cubic cadmium selenide (110) with a chalcopyrite silver aluminum telluride (110) overlayer by r²SCAN+rVV10 -> work of separation 0.867 J/m², shortest distance across 2.42 Å, interface dipole -0.00177 eV
Im-3m Ta(110) on Pm-3m BaSnO3(110) by r²SCAN+rVV10 (remark: this method failed a lab check: work of separation) -> work of separation 3.52 J/m²
AgMg(110)–TaN-terminated ditantalum nitride (11−21) interface by r²SCAN+rVV10 -> work of separation 2.35 J/m², work of adhesion (at most twice the metal's surface energy) 2.18 J/m², contact angle 0 degrees, spacing 2.27 Å
P-3m1 Ge2Sb2Te5(0001) on Pca21 HfO2(100) by r²SCAN+rVV10 -> work of separation 0.356 J/m², shortest distance across 3.17 Å, interface dipole -0.435 eV
Fm-3m MgO(100) on Cmcm InI(010) by r²SCAN+rVV10 -> work of separation 0.371 J/m², shortest distance across 3.09 Å, interface dipole -0.0578 eV
silver(001)–titanium nitride (001) interface by r²SCAN+rVV10 -> work of separation 1.31 J/m², work of adhesion (at most twice the metal's surface energy) 1.31 J/m², contact angle 89.1 degrees, spacing 2.65 Å
orthorhombic cadmium diphosphide (010) with a hexagonal zirconium(10-10) overlayer, coincidence cell 2 by r²SCAN+rVV10 (remark: this method failed a lab check: work of separation) -> work of separation 3.44 J/m²
tetragonal Ti5Se4(110) with a face-centered cubic platinum(100) overlayer by r²SCAN+rVV10 -> work of separation 2.64 J/m², shortest distance across 2.48 Å, contact potential 2.19 eV
cubic Laves phase MgCu2(100) with an orthorhombic titanium monosilicide (210) overlayer by r²SCAN+rVV10 -> work of separation 2.69 J/m², shortest distance across 2.39 Å, contact potential 0.165 eV
tetragonal Zr5Te4(110) with a B1 thorium monoselenide (100) overlayer by r²SCAN+rVV10 -> work of separation 0.996 J/m², shortest distance across 2.78 Å, contact potential -0.956 eV
trigonal magnesium antimonide (10-11) with a monoclinic ditellurium pentoxide (001) overlayer by r²SCAN+rVV10 -> work of separation 0.879 J/m², shortest distance across 1.94 Å, interface dipole 1.17 eV
orthorhombic antimony selenide (100) with a cubic yttrium phosphide (100) overlayer by r²SCAN+rVV10 (remark: this method failed a lab check: work of separation) -> work of separation 0.452 J/m²